Simulation summary

Ni$_5$Ge (space group Cmmm, #65)
functional: r²SCAN, from the Fermi surface
⟨ω$_p$⟩: 4.39 eV

Bi$_3$PS$_2$ (space group C2/c, #15)
functional: r²SCAN+rVV10, from the Fermi surface
⟨ω$_p$⟩: 4.99 eV

HfZr$_3$C$_4$ (space group Pm$\bar{3}$m, #221)
functional: r²SCAN, from the Fermi surface
⟨ω$_p$⟩: 2.91 eV

Sc$_2$Pt (space group Pnma, #62)
functional: r²SCAN, from the Fermi surface
⟨ω$_p$⟩: 2.15 eV

Zr$_4$Pt$_2$N (space group Fd$\bar{3}$m, #227)
functional: r²SCAN, from the Fermi surface
⟨ω$_p$⟩: 1.03 eV

AuPb$_3$ (space group I$\bar{4}$2m, #121)
functional: PBEsol, from the Fermi surface
⟨ω$_p$⟩: 3.96 eV

GaTi$_4$N$_3$ (space group P6$_3$/mmc, #194)
functional: r²SCAN, from the Fermi surface
⟨ω$_p$⟩: 1.76 eV

InSb$_2$Te$_4$ (space group R$\bar{3}$m, #166)
functional: r²SCAN+rVV10, from the Fermi surface
⟨ω$_p$⟩: 2.86 eV